DFT results

Task: estimate the r²SCAN+U result for V3OF5 (space group C2/m) (at 600 K).
Answer: phonon thermal conductivity in the a direction inside one 100 nm grain 4.4 W/mK, lattice contribution to the thermal conductivity along b within one grain of size 100 nm 3.5 W/mK and single-grain lattice thermal conductivity κl (c axis, 100 nm grain) 3.6 W/mK